First-principles data

| crystal | symmetry | case | method | remark | result |
|---|---|---|---|---|---|
| second intermediate in the aqueous cleavage of the Si-Ge bond of Si(GeH₃)(OH)F-GeH₃ (a cluster model of SiGe) by water | - | 3 further explicit waters, in pure water, associative path; at this point: with the bond broken and a new group on the center | ωB97M-V/SMD//B3LYP-D4 | - | intrinsic atomic orbital partial charge on the central silicon atom 1.61 e; IAO charge on the leaving Ge -0.29 e |
| MoCl₅ on the fluorinated (111) surface of bixbyite In₂O₃ carrying 3.4 bridging F atoms per nm² | - | undissociated, 0.56 molecules/nm² | r²SCAN+rVV10 | at best metastable, as a reacted form is lower in r2SCAN+rVV10; a bond of the surface opens | shortest bond from adsorbate Cl to surface In 2.48 angstrom; shortest bond from adsorbate Mo to surface O 1.82 angstrom; largest adsorption-induced change in Mo-Cl bond length 0.271 angstrom |
| β-gallium oxide | - | Al–vacancy defect pair (Al_{Ga}–v_{O}), mean bond lengths 2.00 Å to the 6 O neighbours of the Ga site and 1.87 Å to the 3 Ga neighbours of the O site, net magnetization 1 μB at charge +1 and 0 μB at charge 0, metastable configuration of charge +1 | HISS | one charge is never the lowest (negative U); the pair isn't bound at some charges; such values missed their lab check | vertical photoluminescence energy for electron capture at charge +1 1.09 eV; vertical optical ionization energy, electron to the conduction band, initial charge state 0 4.12 eV |
| Si in place of Hf at the 180° domain wall on (010) in polar orthorhombic (Pca21) HfO2 | - | with the tetragonal pattern kept and the polar layers in register, at -2% biaxial strain across the polar axis, charge 0, defect at (0, 0, 0) of the non-polar parent's cell, one defect per 52 Å² of wall | r²SCAN+rVV10 | not checked against measurements | absolute value of the defect energy difference between the two domains 0.001 eV |
| tetragonal ruthenium dioxide | P4₂/mnm | Arᵢ diffusion | RPBE on rescaled r²SCAN geometries | not checked against measurements; run without spin, though r2SCAN would give the crystal moments; the small cell strains the interstitial, raising its energy; reaching this path from the most stable site may cost more | activation energy for migration along [001] neglecting zero-point energy 1.09 eV; ZPE-corrected migration barrier in the [001] direction (ZPE from r2SCAN) 1.08 eV |
| the product complex of the gas-phase protolysis Cu(iPr-amd) + CH3CH(CH3)OH → Cu(CH3CH(CH3)O) + HiPr-amd | - | singlet; HiPr-amd: N,N'-diisopropylacetamidine, iPr-amd: N,N'-diisopropylacetamidinate | PBE0-D3(BJ)//ωB97X-D3(BJ) | not checked against measurements | 298 K enthalpy referenced to the isolated reactants -150.4 kJ mol⁻¹ |
| chlorine-covered rutile TiO₂(110) with 2.6 on-top and 2.6 bridge-site Cl atoms per nm² | - | etch step *TiCl2 + HCl(g) → *TiCl2-Cl + H (on 1 O), where Cl is shared with Ti (HCl splitting its H-Cl bond), initial bond lengths of one Ti at the site: Ti–O 1.83, 1.84, 1.96, 2.01 Å and Ti–Cl 2.47, 2.50 Å, 1.15 nm² cell | ωB97M-V//r²SCAN+rVV10 | not checked against measurements; a higher saddle may lie on the way; includes the strain of a crowded layer; other bonds change too; sensitive to the slab's thickness; the product isn't quite the equation's; the saddle covers only a later part of the step; the saddle covers only part of the step | Eb,rev 1.00 eV |
| amorphous oxide of In and Zn in the atomic ratio 1:5 | - | O atom (bonded to 2 In and 3 Zn at 1.99 to 2.34 Å), quenched sample no. 5, free of defects | r²SCAN | such values missed their lab check; a learned potential made the glass; the sign means little, as η is near 1 | NQCC C_Q for ¹⁷O 1.08 MHz; electric field gradient asymmetry parameter 0.98 |
| MoSi2 | I4/mmm | cleavage through a sheet of Ir on Mo sites in the (001) plane, C11b structure, 2.44 Ir per nm² or 1 per 4 primitive cells of the plane, neutral cell, cut between atomic planes 1.33 Å apart, with Si outermost on both sides | r²SCAN | - | energy per unit area to pull the two half-crystals rigidly apart by 0.25 Å 0.383 J/m^2; energy per unit area to pull the two half-crystals rigidly apart by 0.45 Å 0.985 J/m^2; energy per unit area to pull the two half-crystals rigidly apart by 0.56 Å 1.347 J/m^2; energy per unit area to pull the two half-crystals rigidly apart by 0.65 Å 1.645 J/m^2; energy per unit area to pull the two half-crystals rigidly apart by 0.9 Å 2.426 J/m^2; energy per unit area to pull the two half-crystals rigidly apart by 1.4 Å 3.509 J/m^2 |
| cubic yttrium oxide | Ia3̄ | Si–H defect pair (Si_{Y}–Hᵢ), charge state 0, at the Y site with 6 O neighbors at 2.28 Å | r²SCAN | - | q_Bader(O) averaged over 3 atoms 2.0 Å from the defect center -1.59 e; q_Bader(O) averaged over 3 atoms 2.6 Å from the defect center -1.41 e; q_Bader(Y) averaged over 2 atoms 3.5 Å from the defect center 2.20 e; q_Bader(Y) averaged over 3 atoms 3.8 Å from the defect center 2.20 e; q_Bader(O) averaged over 3 atoms 4.0 Å from the defect center -1.47 e; q_Bader(Y) averaged over 2 atoms 4.2 Å from the defect center 2.20 e |
| a Ge dangling bond (backed by three O) near the interface of GeO2 on Ge(110) | - | 2.0 Å into the amorphous GeO2 from interface 2, total charge 0, reaction: Ge• + H2 → Ge-H + H | HSE06 | one path at one site in one model; not checked against measurements | energy change from the isolated neutral dangling bond and gaseous H₂ to the initial state 0.03 eV; ETS − E(DB⁰) − E(H₂, gas) 1.20 eV; ΔEFS vs. DB⁰ + H₂(g) 1.14 eV; total-energy change from separated reactants to separated products 1.10 eV |
| amorphous In-Ga-Zn oxide (In:Ga:Zn = 1:1:2) | - | In atom (bonded to 5 O and 1 H; to 6 O without the defect; 2.02 Å from the defect) at an O vacancy holding two H (charge +2; as one H on metal and a hydroxyl; the missing O was bonded to 2 In and 2 Zn; nearest metals Zn at 1.9 Å, In at 2.2 Å, In at 2.5 Å, Zn at 2.6 Å and Ga at 3.3 Å) | HSE06 on r²SCAN geometries | such values missed their lab check, which had only other elements; a learned potential made the glass | ¹¹⁵In quadrupole coupling C_Q (eQV_zz/h) 238 MHz |
| an O vacancy with added N near the interface of amorphous HfO2 on amorphous InGaZn4O7 | - | 2.7 Å into the amorphous InGaZn4O7 from interface 1 | HISS | one site in one model; includes a wider rearrangement of the stack; a lower state of another sort isn't counted; a lower structure may be missing; the passivant doesn't stay bonded at the defect; an unsure charge correction; its depth differs with its charge; not checked against measurements | ΔE of the passivation reaction with N₂ molecules as reference, EF = midgap of a-InGaZn₄O₇ (ΔE < 0 exothermic) -0.69 eV; passivation energy relative to NH₃ less 3/2 H₂, EF at midgap of amorphous InGaZn₄O₇ (negative if exothermic) 0.53 eV |
| zinc-blende GaAs | F-43m | Ga on As's site next to S on As's site, charge +1, spin 1, about Cs symmetry, nucleus: Ga with 3 As at 2.43 to 2.47 Å and 1 Ga at 2.52 Å, 2.52 Å from the atom with the most spin, mean of 2 alike | PBEsol on HSE06 geometries | the ground state is unsure; the isotropic part lacks core polarization | ⁶⁹Ga isotropic hyperfine coupling 123 MHz; ⁶⁹Ga anisotropic hyperfine parameter b (A∥ = a + 2b) 21.9 MHz |
| loss of one H atom from adsorbed CHCHNH to the Co/Si-terminated CoSi₂(110) surface, leaving CHCHN* and H* | - | - | RPBE//rev-vdW-DF2 | - | activation energy from the adsorbed reactant 1.43 eV |
| Cu(acac)2 adsorbed on Al-terminated θ-CuAl2(001) precovered with 3.8 CH3 per nm² | - | 1.83 nm² cell, acac: acetylacetonate | optB88-vdW//rev-vdW-DF2 | the same calculation in rev-vdW-DF2 missed its lab check on clean surfaces; the surface itself rearranges; an adsorbed state may be short-lived; it may split as it lands; the search may have missed a lower arrangement of the layer; the clean surface was searched harder than the layer | ΔE_ads relative to the clean surface (positive = weaker adsorption) 0.12 eV |
| amorphous In-Ga-Zn oxide (In:Ga:Zn = 3:1:2) | - | O vacancy holding one H (charge 0; with one electron trapped on metals) | LAK on r²SCAN geometries | not checked against measurements; a learned potential made the glass; such forms are almost never the stable ones; most sites may ionize in a larger cell | SD of the complete ESR hyperfine pattern from In, Ga and H (7-site average) 393.3 mT; rms width of the whole ESR spectrum from In, Ga and H hyperfine splittings (smallest of 7 sites) 65.9 mT; rms width of the whole ESR spectrum from In, Ga and H hyperfine splittings (largest of 7 sites) 768.5 mT; 1σ scatter over 7 sites in the square root of the second central moment of the full ESR spectrum from In, Ga and H hyperfine splittings 325.0 mT |
| hydroxylated m-ZrO₂(001) (7.5 μ-OH per nm²) | - | band of the antisymmetric Si-C stretch of CH3 bonded to Si (mixed with the rock of CH3 bonded to Si; one mode per cell) at the reacting site after the step O-H* + SiMe3(NMe2) → O-SiMe3* + HNMe2, 1.1 nm² surface cell | PBEsol | the product may have lower forms | average length of the stretching bonds 1.871 angstrom |
| (101) surface of α-cristobalite SiO₂ with 4.9 Q³ silanols/nm² | - | gain peak (mostly the O-H stretch of hydrogen-bonded OH bonded to Si; the lower in wavenumber of 2 such) in the infrared difference spectrum (after less before, reacting groups only, field normal to the surface, 20 cm-1 line width) of the step O-H* + RuCpEt(CO)2 → O-Ru(C5H5)(CO)2* + C2H6, 1.6 nm² surface cell | r²SCAN+rVV10 | such values missed their lab check in r2SCAN+rVV10; the product may have lower forms | harmonic vibrational wavenumber ν̃ 3471 cm^-1 |
| amorphous phase of In-Ga-Zn-O with 2:1:3 cation stoichiometry | - | O atom (of a hydroxyl; neighbours Zn at 2.05 Å (which has 5 O), Zn at 2.06 Å (5 O), In at 2.21 Å (6 O); H at 0.985 Å; 0.98 Å from the defect) at interstitial H (charge -1; as a hydroxyl; nearest metals In at 2.3 Å, In at 2.5 Å, Zn at 2.5 Å, Zn at 2.6 Å and Zn at 2.7 Å) | HSE06 ΔSCF on r²SCAN geometries | a learned potential made the glass; metals trap two of the electrons, and in HSE06 such forms are almost never as stable as charge +1; without the cell's charged background, about 0.2 eV higher per unit of positive charge | XPS chemical shift ΔEb of the O 1s level relative to its mean in the defect-free film 0.63 eV |
| gallium nitride | - | Ca–Mg defect pair (Ca_{Ga}–Mg_{Ga}), charge -1, spin 1/2, about Cs symmetry, nucleus: Ga with 4 N at 1.94 to 1.95 Å, 3.35 Å from the atom with the most spin | PBEsol on HSE06 geometries | the isotropic part lacks core polarization | ⁶⁹Ga isotropic hyperfine coupling -13.2 MHz; ⁶⁹Ga anisotropic hyperfine parameter b (A∥ = a + 2b) 0.53 MHz |
| isolated Mo adatom on 2 ML of pseudomorphic Ru on Pt(111) | - | - | transition-state theory on RPBE with r²SCAN+rVV10's prefactor | not checked against measurements; the added element's arrangement is assumed | surface-diffusion hop rate per path, lowest-barrier direction, 25 °C 510 s⁻¹; surface-diffusion hop rate per path, lowest-barrier direction, 100 °C 48000 s⁻¹; surface-diffusion hop rate per path, lowest-barrier direction, 250 °C 8.8e+06 s⁻¹; surface-diffusion hop rate per path, lowest-barrier direction, 400 °C 1.6e+08 s⁻¹ |
| amorphous In-Zn oxide (In:Zn = 5:1) | - | O atom (bonded to 4 In; 3.91 Å from the defect) at interstitial H (charge -1; as a hydroxyl; nearest metals In at 2.5 Å, In at 2.5 Å, In at 2.6 Å, In at 2.9 Å and In at 2.9 Å) | r²SCAN | not checked against measurements; a learned potential made the glass; the structure isn't a minimum in HSE06; it may ionize in a larger cell; metals trap two of the electrons, and in HSE06 such forms are almost never as stable as charge +1; includes a lasting rearrangement of the glass; without the cell's charged background, about 0.2 eV higher per unit of positive charge; with the core hole its sign may differ | O 1s XPS binding energy shift (initial-state approximation) referenced to the mean of all O sites in the defect-free film 0.18 eV; O 1s binding energy shift without final-state effects, relative to the same atom in the absence of the defect 0.27 eV |
| cleavage of the Si–N bond of the silicon nitride cluster model SiF₃-N(SiH₃)₂ by HF in aqueous solution | - | etchant 1 mol dm⁻³, 1 additional explicit solvent water, associative mechanism | ωB97M-V/SMD//B3LYP-D4 | this method missed its lab check | ΔEel(separated reactants → reactant complex) -18.0 kJ mol⁻¹; electronic energy of the first saddle point (Si–F bond making with H transfer) relative to the separated-reactant asymptote -12.5 kJ mol⁻¹; relative electronic energy of the first intermediate (adduct, separated reactants = 0) -29.9 kJ mol⁻¹; Eel(TS2, H transfer) − Eel(separated reactants) -2.7 kJ mol⁻¹; electronic energy of the adduct intermediate IM2 with respect to the separated reactants -56.7 kJ mol⁻¹; E_elec of the Si–O bond-forming transition state TS3 relative to the sum of the isolated reactant energies -46.7 kJ mol⁻¹ |
| amorphous phase of In-Ga-Zn-O with 1:2:1 cation stoichiometry | - | O atom (bonded to 1 In, 2 Ga and 1 Zn; 2.98 Å from the defect) at interstitial H (charge +1; as a hydroxyl; nearest metals Ga at 2.4 Å, Ga at 2.5 Å, Zn at 2.9 Å, In at 3.1 Å and Ga at 3.2 Å) | r²SCAN | such values missed their lab check; a learned potential made the glass; the sign means little, as η is near 1 | NQCC C_Q for ¹⁷O -1.29 MHz; electric field gradient asymmetry parameter 0.97 |
| amorphous-phase Al₂SiO₅ | - | one Kr atom, at one cell's bottleneck, in a ring of 4 Al, 2 Si and 6 O atoms, centred 1.93 Å from the nearest atom of the undisturbed glass, closest contact Kr to O 2.62 Å, at the transition state | r²SCAN+rVV10 | a learned potential made the glass; bonds of the glass change; one of the path's saddles is unconfirmed, so the barrier may be too low | rigid-host harmonic ω_max of the guest 210 cm^-1; 2nd highest harmonic vibrational wavenumber of the guest in the rigid glass 180 cm^-1 |
| hydroxyl-terminated hexagonal La₂O₃(0001) with a surface OH density of 10.0 nm⁻² | - | C atom (in C2H6AlO; bonded to 2 H, C and Al) of the adsorbed product of the step O-AlEt2* + H2O → O-AlEt(OH)* + C2H6 (earlier: AlEt3 monomer binds at O-H and loses Et as C2H6), adsorbate coverage of 0.83 per nm² | r²SCAN on r²SCAN+rVV10 geometries | one of several forms of this termination; the surface is metastable, as it has a lower form; the product may have lower forms | ground-state QTAIM charge of C -0.59 e |
| cubic cadmium telluride | F4̄3m | Cu_i at the Cd-core interstitial-type Frank partial, 1/3⟨111⟩ partial dislocation, line along ⟨110⟩, fault in the (111) plane, core configuration of lowest energy found, periodic images of the defect 18.5 Å apart along the line | r²SCAN | - | shortest bond length of Cu at the dislocation core in the +1 charge state 2.50 angstrom; q_Löwdin(Cu) at the dislocation core, defect charge q = +1 0.37 e; lowest-energy site to core center distance (q = +1) 2.0 angstrom; Voronoi excess volume, before segregation, of its most favourable core site at charge +1 -3.9 % |
| reaction Rh(Me-amd)(CO)2* + O* → Rh(Me-amd)(CO)* + CO2* on Rh(111) precovered with 10.2 O per nm² | - | 1.57 nm² cell, Me-amd: N,N'-dimethylacetamidinate | optB88-vdW//rev-vdW-DF2 | the same calculation in rev-vdW-DF2 missed its lab check on clean surfaces' barriers; the barrier may be too high, as the path starts above the reactants' lowest state; the barrier may be too low, as DFT didn't follow the whole path; a lower path may have been missed; DFT didn't follow the whole path | energy barrier measured from the isolated adsorbed reactants 1.29 eV |
| gaseous Rh(CO)(PMe3) | - | name: carbonyl(trimethylphosphine)rhodium | G0W0@ωB97X-D3(BJ)//ωB97X-D3(BJ) | not checked against measurements | binding energy of occupied level 1 counted down from the HOMO, degenerate levels counted once 6.5 eV; binding energy of occupied level 2 counted down from the HOMO, degenerate levels counted once 7.1 eV; binding energy of occupied level 3 counted down from the HOMO, degenerate levels counted once 7.8 eV; binding energy of occupied level 4 counted down from the HOMO, degenerate levels counted once 7.9 eV; binding energy of occupied level 5 counted down from the HOMO, degenerate levels counted once 8.2 eV; binding energy of occupied level 6 counted down from the HOMO, degenerate levels counted once 8.5 eV |
| amorphous-phase Hf₂Si₂O₅N₂ | - | reaction Hf-N + H2 → Hf-H + H-N of one molecule with one Hf-N bond, minimum from a search over such bonds | rev-vdW-DF2 on r²SCAN+rVV10 geometries | the same calculation in r2SCAN+rVV10 missed its lab check on reaction energies; a learned potential made the glass; the search is unsure in glasses with a metal; the attacked bond doesn't fully break | product-state energy with the free molecule plus empty glass as the zero of energy (negative = more stable) -0.29 eV |
| Al₀.₇₅Sc₀.₂₅N in the flat-layer P6_3/mmc-type hexagonal structure (planarity imposed), cation sites 6.25% occupied by Hf and 2.08% vacant for charge neutrality | - | epitaxially strained to the (0001) plane of the wurtzite phase at -1% biaxial strain, single Al₃₂Sc₁₂Hf₃N₄₈ SQS | HSE06 on r²SCAN+rVV10 geometries | not checked against measurements | energy referenced to the wurtzite film 253.4 meV per formula unit |